Crystal, Space group, Case, Method, Remark, Result
uncovered (111) face of copper, -, "C atom (in CO; bonded to O, and to 3 Cu of the surface) of the adsorbed product of the step W(CO)6 → W(CO)5* + CO*, coverage = 1.14/nm2", r2SCAN on r2SCAN+rVV10 geometries, the product may have lower forms, Bader charge on C in the ground state 0.72 e; Bader charge of C with the core hole (hole charge included) 0.03 e; extra electrons in the adsorbate's Bader volumes with the core hole relative to the ground state (overestimate of charge transfer) 1.17
W, Pm-3n, "Ir migration by the vacancy mechanism, on W's site, paired with a vacancy of W", DFT-r2SCAN, -, net Bader charge of the Ir atom in the transition state -1.33 e; magnetic moment of Ir at the transition state 0 μ_B; relaxation volume at the saddle point -7.6 Å^3; minimum Ir-W distance at the transition state 2.52 Å
[Hf(OH)₄(H₂O)₂](aq) + C₆H₅NO₂(aq) = [Hf(C₆H₄NO₂)(OH)₃(H₂O)₂](aq) + H₂O, -, "ligand, in any protonation state: picolinate", ωB97M-V/SMD//B3LYP-D4 with 12 explicit outer waters, "not checked against measurements, and ωB97M-V/SMD's mean absolute error on binding constants is 2.5 log units", decimal logarithm of the equilibrium constant K at 25 °C 5.7; standard Gibbs energy of reaction (ΔrG°) at 25 °C -32.7 kJ/mol
Ru(Me-amd)2(CO)2 adsorbed on Ru(10-15) precovered with 5.9 NH per nm², -, "1.69 nm² cell, Me-amd: N,N'-dimethylacetamidinate", rev-vdW-DF2, "the layer rearranges into a higher form than its reference, and a lower one may exist; the search may have missed a lower arrangement of the layer", largest C-C bond length inside the adsorbate 1.52 Å; maximum Ru–C bond distance in the adsorbate 1.95 Å; maximum C–O bond distance in the adsorbate 1.25 Å